Calculated properties

## Ti₂Pt₉In (P4/mmm), vanadium substituting for Ti, substituted fraction x = 1/4
GGA-PBEsol results
remark: doubtful
net spin magnetization integrated over the cell: 0.664 μB